Calculated properties

Formula	Symmetry	System	Theory	Remark	Mean electron mass [m_e]
RbBeAs	P6₃/mmc, no. 194	-	r2SCAN	-	0.37
ordered In₀.₆Sc₀.₄N	C2/m, no. 12	+1% uniaxial strain parallel to [001]	AK13	-	0.22
HgInTeI	P3m1, no. 156	(0001) in-plane biaxial strain of -0.8%	optB88-vdW	-	0.11
KAg₂PCl₆	R3, no. 146	(0001) in-plane biaxial strain of +1%	WC	-	1.32
LiLuRhSb	F4̄3m, no. 216	same cell size and shape as LiScRhSb	r2SCAN	-	0.37
Li₃PSe₄	Pmn2₁, no. 31	(010) in-plane biaxial strain of -1.6%	rMS-RPBEl	doubtful	0.69
Zr4Pt4SnGeSi2	Pm	-1.2% uniaxial strain along [001]	HSE06	doubtful	0.92
SrLa₂SnO₆	R3, no. 146	-	HSE06	-	0.50
C₁₁H₁₇NO₃	P1, no. 1	+0.75% uniaxial strain parallel to [001]	rVV10	doubtful	5.01
β-GaS	-	+1.5% uniaxial strain parallel to [112̄0]	HSE06+D3	-	0.48
ordered Ga₀.₅Al₀.₅N	C2/m, no. 12	-	r2SCAN	-	0.33
AsCl5	C2/m	at 1 GPa	r2SCAN+D3(BJ)	-	0.49